Computed values

Si7Ge (P-43m)
functional: PBE0
remark: doubtful: it includes the strain energy of another functional's geometry
energy of mixing from Ge and Si in the Fd-3m structure: 5.637 meV/atom

Si₅Ge₃ (#215)
functional: LDA
remark: doubtful: it includes the strain energy of another functional's geometry
energy of mixing from Ge and Si in the Fd-3m structure: 15.05 meV/atom